Simulation summary

Task: estimate the r2SCAN+rVV10 result for SiCl4 on F-passivated α-Al2O3(1-102) with 8.2 terminal and 8.2 bridging F per nm² (adsorbed as the whole molecule, 0.82 per square nanometre) (remark: the surface is metastable, as it has a lower form; at best metastable, as a reacted form is lower in r2SCAN+rVV10).
Answer: closest bonding distance of adsorbate Cl to surface Al 2.35 Å and largest-magnitude change in Si-Cl bond length on adsorption (signed) 0.150 Å

Q: What does DFT (r2SCAN) give for B-doped 4H-SiC (P6₃mc, 1.3×10²¹ cm⁻³, 2.78% of Si sites substituted) (periodic array of neutral dopants, site beside 4 C (hexagonal), at the undoped r2SCAN lattice, a competing form, moved to the site beside 4 C (quasi-cubic), site symmetry 3m) (remark: not checked against measurements)?
A: The energy above the ground-state defect configuration with 3m site symmetry is 0.03 eV, the interatomic distance from B averaged over its first nearest neighbors (1NN) is 1.768 Å, the length of the shortest bond to boron is 1.737 Å, the longest bond length around B is 1.778 Å and the magnitude of the B off-centring from the lattice site is 0.03 Å.